Simulation summary

DFT-r2SCAN gives NaCoTiO4 (No. 11) a formation energy of -2.3 eV atom⁻¹.
DFT-r2SCAN predicts that a (0001)-oriented Zr13Nb6C18O2 surface (No. 166) has a work function Φ of 5.1 eV.